DFT results

At the r²SCAN on HSE06 geometries level, N on O's site next to N on O's site in wurtzite ZnO (space group P63mc) (charge -1, spin 1/2, about Cs symmetry, nucleus: Zn with 2 N at 1.95 to 1.96 Å and 2 O at 2.01 Å, 1.95 Å from the atom with the most spin) (remark: the isotropic part lacks core polarization) shows a ⁶⁷Zn isotropic hyperfine interaction A_iso of -77.1 MHz and a ⁶⁷Zn anisotropic hyperfine constant b (A∥ = a + 2b) of 9.85 MHz.
At the DD-PBE0 on HSE06 geometries level, the N-vacancy pair (N(O)–V(O)) in ZnGaInO4 (space group P2/m) (Ga and Zn ordered in rows, charge 0, spin 1/2, on the O site with 2 Ga and 2 Zn at a mean 1.99 Å and the O site with 2 Ga and 2 Zn at a mean 2.03 Å, about C1 symmetry, nucleus: Zn with 4 O at 1.96 to 2.17 Å, 3.32 Å from the atom with the most spin) (remark: this charge is never the stable one; the isotropic part lacks core polarization) shows a ⁶⁷Zn isotropic hyperfine interaction A_iso of 87.5 MHz and a ⁶⁷Zn anisotropic hyperfine constant b (A∥ = a + 2b) of 4.48 MHz.